Computed values

1. CuNa4NCl2 [Immm]: DFT (PBEsol) θ_D^el 305.0 K
2. Pt2NiGa [P4/mmm], +6.75% shear strain between [001] and [100]: r2SCAN meta-GGA mean nearest-neighbor separation 2.571 Å, shortest Ni nearest-neighbour distance 2.571 Å, longest Ni–neighbour distance in the first coordination sphere 2.755 Å
3. Al4PAs3 [Pmm2], -4.5% uniaxial strain along [001]: r2SCAN meta-GGA longest As–neighbour distance in the first coordination sphere 2.454 Å, mean lateral strain ε_lat 1.547 %
4. ordered Zr0.25Ti0.75Si [Pm]: DFT (PBEsol) lowest Γ-point phonon frequency excluding acoustic modes (imaginary reported as negative) 159.2 1/cm, λ_ep 0.122, electronic mean free path ℓ at 300 K 15.11 nm
5. RbNa2P [R-3m]: DFT (PBEsol) (remark: without LO-TO splitting) highest optical phonon frequency at Γ 219 1/cm
6. NbRuSi [P-6m2], +3% biaxial strain in the (10-10) plane, other dimensions held: MS1 electronic DOS in a window of about ±0.2 eV centered on the Fermi energy 0.531 states/eV per atom, average v_F 5.289 10⁵ m/s, strain energy per atom 39.32 meV/atom, ⟨σ_∥⟩ (tension positive) 13.62 GPa
7. ZnPt2ScLa [I-4m2], under biaxial strain of +3% in the (001) plane: HSE06 hybrid DFT electronic DOS in a window of about ±0.2 eV centered on the Fermi energy 0.561 states/eV per atom, strain energy per atom 14.49 meV/atom, ⟨σ_∥⟩ (tension positive) 3.420 GPa
8. AuAg3Ca4Sb4 [Imm2]: mBEEF ΔE_f -0.84 eV/atom
9. Sc6O [P-31m]: TPSS volume 20.6 Å³ per atom
10. inverse perovskite InTi3N, under biaxial strain of -2% in the (001) plane: r2SCAN meta-GGA ρ_calc 6.198 g/cm³, mean nearest-neighbor separation 2.243 Å, shortest N nearest-neighbour distance 2.049 Å, longest N–neighbour distance in the first coordination sphere 2.174 Å, ε_zz (z normal to the (001) plane) 3.978 % [measured: unstrained InTi3N (cubic, Pm-3m): density 6.15 g/cm³ (X-ray density)]
11. MgCa2NAs [P4/mmm]: DFT (PBEsol) (remark: without LO-TO splitting) highest optical phonon frequency at Γ 552 1/cm
12. PtMgBaO3 [C2/m]: DFT (PBEsol) (remark: doubtful) electron effective mass m* 0.44 m_0